Simulation summary

ruthenium tetroxide [C2/c] (+1.6% [001] uniaxial strain, lateral dimensions fixed) was studied in r2SCAN+D3(BJ) (remark: doubtful), where its hole mass (harmonic mean over directions) equals 4.556 m_e.